First-principles data

We ran HSEsol on V3WRu2 (Cmmm) and found that its density of states within about 0.4 eV of the Fermi energy is 0.707 states/eV per atom. We ran GAM on a neutral missing Ta atom (v$_\text{Ta}$) in cubic GaRuMnTa (F$\bar{4}$3m) (32-atom simulation cell) and found that its density of states within about 0.4 eV of the Fermi energy is 0.736 states/eV per atom, its spin polarization P close to the Fermi level is -25.76 %, its net spin magnetisation per cell is 20.95 μ_B and its max. atomic spin moment m$_s$ is 3.623 μ_B. We ran r²SCAN on a neutral V vacancy (next to 2 Ru and 6 V) in V7Ru (Im-3m) (32-atom cell) and found that its density of states within about 0.4 eV of the Fermi energy is 1.220 states/eV per atom. We ran r²SCAN on trigonal Al$_2$CrTi$_3$C$_2$ (P3m1) and found that its density of states within about 0.4 eV of the Fermi energy is 0.468 states/eV per atom. We ran BEEF-vdW on a Ni substitutional on Au (Ni$_\text{Au}$) in tetragonal AuZr$_3$ (P4/mmm) (1 out of 8) and found that its density of states within about 0.4 eV of the Fermi energy is 0.885 states/eV per atom. When a Ta substitutional on Zr (Ta$_\text{Zr}$) in tetragonal Zr$_2$Hf$_3$CN$_4$ (I4/mmm) (1 out of 10) is calculated with HSE (remark: doubtful), the density of states within about 0.4 eV of the Fermi energy is 0.221 states/eV per atom. When Al substituting for Ge (site 3 of 4) in Ge4C (R-3m) (1 in 24) is calculated with GFN1-xTB (tight binding), the density of states within about 0.4 eV of the Fermi energy is 0.105 states/eV per atom. When orthorhombic SnGe$_{13}$ (Imm2) is calculated with GFN1-xTB (tight binding), the density of states within about 0.4 eV of the Fermi energy is 0.074 states/eV per atom. When Bi substituting for Te (site 2 of 7) in Ti2Mo2SeTe7 (P3m1) (1 in 21) is calculated with HSE, the density of states within about 0.4 eV of the Fermi energy is 0.215 states/eV per atom. We ran TM on Ba2MgGa7 (P-4m2) and found that its density of states within about 0.4 eV of the Fermi energy is 0.302 states/eV per atom. When a neutral Al monovacancy (VAl) in Y3MnAl3Ge2 (P-62m, #189) (simulation box of 27 atoms) is calculated with HSE (remark: not the ground state), the density of states within about 0.4 eV of the Fermi energy is 0.331 states/eV per atom, the spin polarization P close to the Fermi level is -6.91 %, the net spin magnetisation per cell is 9.485 μ_B and the max. atomic spin moment m$_s$ is 3.948 μ_B. When a neutral missing Pd atom (v$_\text{Pd}$) in tetragonal AgPdCa$_4$ (P4/mmm) (24-atom simulation cell) is calculated with HSE, the density of states within about 0.4 eV of the Fermi energy is 0.529 states/eV per atom. When a S substitutional on P (S$_\text{P}$) in cubic PdBaP (P2$_1$3) (1 out of 16) is calculated with r²SCAN, the density of states within about 0.4 eV of the Fermi energy is 0.411 states/eV per atom. We ran r²SCAN on rhombohedral InRh$_3$Mg$_3$ (R$\bar{3}$m) and found that its density of states within about 0.4 eV of the Fermi energy is 0.283 states/eV per atom. We ran HSE on a Sn substitutional on Ge (Sn$_\text{Ge}$) in rhombohedral CaGe$_2$P$_2$ (R$\bar{3}$m) (1 out of 14) and found that its density of states within about 0.4 eV of the Fermi energy is 0.080 states/eV per atom. We ran r2SCAN+SOC on Au substituting for Pt in PtPd3 (P-6m2) (11.1% Au) and found that its density of states within about 0.4 eV of the Fermi energy is 1.595 states/eV per atom. We ran rVV10 on Bi substituting for Te in VTeSe4 (C2/m) (1 in 6) and found that its density of states within about 0.4 eV of the Fermi energy is 0.537 states/eV per atom, its spin polarization P close to the Fermi level is 61.79 %, its net spin magnetisation per cell is 5.759 μ_B and its max. atomic spin moment m$_s$ is 1.274 μ_B. When a neutral Ta antisite on the Zr site (Ta$_\text{Zr}$) in rhombohedral TaZr$_3$Y$_3$N$_8$ (R$\bar{3}$m) (30-atom simulation cell) is calculated with OFR2, the density of states within about 0.4 eV of the Fermi energy is 0.200 states/eV per atom. We ran r²SCAN on a neutral missing Ga atom (v$_\text{Ga}$) in cubic GaSc$_3$ (Pm$\bar{3}$m) (32-atom simulation cell) and found that its density of states within about 0.4 eV of the Fermi energy is 1.445 states/eV per atom. When monoclinic Ti$_2$B (C2/m) is calculated with rSCAN, the density of states within about 0.4 eV of the Fermi energy is 0.707 states/eV per atom. When a Ge substitutional on Tl (Ge$_\text{Tl}$) in rhombohedral CoTlF$_6$ (R$\bar{3}$) (1 out of 4) is calculated with r²SCAN (remark: doubtful: the run may have ended in a false, metastable or unconverged electronic or spin state), the density of states within about 0.4 eV of the Fermi energy is 0.218 states/eV per atom, the spin polarization P close to the Fermi level is -99.96 % and the max. atomic spin moment m$_s$ is 3.086 μ_B. We ran HSE on tetragonal Pd$_3$Zr (I4/mmm) and found that its density of states within about 0.4 eV of the Fermi energy is 0.284 states/eV per atom. We ran HSE on orthorhombic In$_8$Hf$_5$Y (Cmmm) (close dopant pair) and found that its density of states within about 0.4 eV of the Fermi energy is 0.522 states/eV per atom. We ran GGA-PBEsol on Na incorporated on the Sc sublattice in rock-salt ScS (Fm-3m) (substitution level 1/16) and found that its density of states within about 0.4 eV of the Fermi energy is 0.484 states/eV per atom. We ran MS-PBEl on rhombohedral BiY$_6$O$_{12}$ (R$\bar{3}$) (remark: doubtful: a reported test of magnetic order or of stability may not show what is said of it) and found that its density of states within about 0.4 eV of the Fermi energy is 0.570 states/eV per atom. We ran MS0 on cubic YLaMg$_4$ (F$\bar{4}$3m) and found that its density of states within about 0.4 eV of the Fermi energy is 0.943 states/eV per atom. We ran GGA-PBEsol on a neutral missing Mn atom (v$_\text{Mn}$) in monoclinic Mn$_6$N (C2/m) (28-atom simulation cell) (remark: doubtful) and found that its density of states within about 0.4 eV of the Fermi energy is 1.139 states/eV per atom, its spin polarization P close to the Fermi level is -0.21 %, its net spin magnetisation per cell is 0.652 μ_B and its max. atomic spin moment m$_s$ is 1.444 μ_B. We ran r2SCAN+D3(BJ)-ATM+SOC on hexagonal Pt$_2$Si$_3$ (P6$_3$/mmc) and found that its density of states within about 0.4 eV of the Fermi energy is 0.251 states/eV per atom. We ran r2SCAN+SOC on a Cd substitutional on Pd (Cd$_\text{Pd}$) (next to 6 Al and 7 Pd) in orthorhombic Al$_3$Pd$_5$ (Pbam) (1 out of 20) and found that its density of states within about 0.4 eV of the Fermi energy is 0.334 states/eV per atom. We ran HSE on a neutral Nb antisite on the Al site (Nb$_\text{Al}$) (site 3 of 5) in monoclinic Al$_9$MoNb$_2$ (C2/m) (36-atom simulation cell) and found that its density of states within about 0.4 eV of the Fermi energy is 0.256 states/eV per atom, its spin polarization P close to the Fermi level is 0.58 %, its net spin magnetisation per cell is 1.646 μ_B and its max. atomic spin moment m$_s$ is 0.562 μ_B. We ran r²SCAN on a Nb substitutional on Sn (Nb$_\text{Sn}$) in fluorite-type Sn$_2$Pt (Fm$\bar{3}$m) (1 out of 16) and found that its density of states within about 0.4 eV of the Fermi energy is 0.358 states/eV per atom. When a neutral Cu vacancy (site 1 of 3) in Ag4Cu3 (R3m) (28-atom cell) is calculated with r2SCAN+D3(BJ), the density of states within about 0.4 eV of the Fermi energy is 0.268 states/eV per atom.